At the r2SCAN+D3(BJ) level, GaN (gallium nitride) (P-6m2) (remark: doubtful: it includes the strain energy of another functional's geometry) shows a ΔE relative to the WZ phase of 946.0 meV atom⁻¹. At the DFT (LDA) level, body-centered tetragonal zinc oxide (remark: doubtful: it includes the strain energy of another functional's geometry) shows a ΔE relative to the WZ phase of 36.59 meV atom⁻¹. At the PET-MAD-S 1.6+D3(BJ) (machine-learned potential) level, AlN (aluminum nitride) (P-6m2) shows a ΔE relative to the WZ phase of 728.2 meV atom⁻¹. At the DFT-PBE level, CdS (cadmium sulfide) (P63/mmc) shows a ΔE relative to the WZ phase of 176.2 meV atom⁻¹.